Computed values

formula & space group & system & functional & remark & result \\
\hline
amorphous Al2O3 between Mo(110) electrodes & - & Mo atom (bonded to 1 O at 2.12 Å, 8 Mo at 2.61 to 3.17 Å and 2 Al at 2.66 to 3.06 Å; in the electrode's outer plane) in a stack & r²SCAN ΔSCF & atoms' shifts narrowly missed their lab check; one small model of the interface; the stack has a lower, rebuilt form & XPS binding energy of Mo 3d5/2 with respect to the Fermi level, calibrated to a single experimental line 228.04 eV; ΔE$_{B}$(Mo 3d) relative to the mean line inside the electrode -0.04 eV \\
one Mn atom on suspended single-layer h-BN with a 21.8° tilt GB made of 5-7 rings, N-N bonded & - & - & RPBE on r²SCAN+rVV10 geometries & not checked against measurements & energy barrier for passing through the monolayer from its lowest-energy site 2.16 eV \\
SrAu$_{3}$In$_{3}$ & Pmmn, orthorhombic & structure optimized with r2SCAN, axes chosen so that c > b > a & HSE06 & - & ρ₀λ product along a (constant mean free path approximation) 14.1 ×10⁻¹⁶ Ω m²; b-axis ρ₀λ figure of merit in the constant-mean-free-path approximation 18.5 ×10⁻¹⁶ Ω m²; ρλ along the c axis at constant λ 24.6 ×10⁻¹⁶ Ω m²; ρλ product (constant mean free path, from the direction-averaged conductivity) 18.1 ×10⁻¹⁶ Ω m² \\
W(NtBu)2(NMe2)2 adsorbed on bare C54-TiSi2(001) & - & coverage 0.64 per nm², intact & r²SCAN+rVV10 & partly dissociated, with a bond stretched by over 18%; the thin slab distorts; the surface is metastable, as it has a lower form; a bond of the surface opens & surface deformation energy 0.85 eV; adsorbate deformation energy 5.64 eV; E$_{int}$ between the deformed adsorbate and surface -9.98 eV; dispersion component of the adsorption energy from the nonlocal correlation functional -1.33 eV \\